DFT results

Q: What does transition-state theory on ωB97M-V//r2SCAN+rVV10 give for the reaction Hf(NEtMe)4 → Hf(NEtMe)3* + NEtMe* (opening one of the surface's Si-Si bonds; Hf(NEtMe)4 = tetrakis(ethylmethylamido)hafnium) on Si(100)-(2×1), with one H on each dimer atom (1.18 nm² cell, gas at 10 Pa) (remark: r2SCAN+rVV10 missed its lab check on sticking probabilities; crowded by its periodic images; the product can fall back, so it assumes a further step that takes 1 s; with estimated vibrations)?
A: The lg(r_net / s⁻¹) per site, competing pathways excluded, T = 150 °C is -11.5, the lg(r_net / s⁻¹) per site, competing pathways excluded, T = 250 °C is -12.4, the lg(r_net / s⁻¹) per site, competing pathways excluded, T = 350 °C is -12.9 and the lg(r_net / s⁻¹) per site, competing pathways excluded, T = 450 °C is -13.4.

Q: What does DFT-PBEsol give for wurtzite AlN with Mg on 16.7% of the cation sites and Ta on 8.33% of the cation sites ((0001) film at 0% biaxial strain, one quasi-random Al36Mg8Ta4N48 cell, single domain) (remark: not checked against measurements)?
A: The piezoelectric coefficient e33 is 1.90 C/m², the piezoelectric coefficient e31 is -0.60 C/m², the piezoelectric coefficient e15 is -0.30 C/m² and the substrate-clamped piezoelectric coefficient (e31,f) is -1.41 C/m².

Q: What does r2SCAN+rVV10 give for pseudomorphic Rh on Cu(100) (3 monolayers)?
A: The vacuum level relative to the Fermi level is 5.15 eV, the d_min(first layer–Cu_sub) is 2.64 Å, the QTAIM (Bader) charge per atom of the first layer is -0.09 e, the absolute Hirshfeld spin moment per atom of the top layer is 0.00 μB and the εd − EF (top layer) is -2.04 eV.

Task: estimate the ωB97M-V//ωB97X-D3(BJ) result for the reaction B(SH)2(g) + e⁻ → B(SH)(g) + SH⁻(g) (remark: not checked against measurements).
Answer: 0 K thermochemical threshold energy 1.08 eV